Computed values

According to hybrid DFT (HSE06), Ta₃CrSr₄O₁₂ (Im-3m, no. 229) has a computed E_g (one spin channel) of 4.36 eV.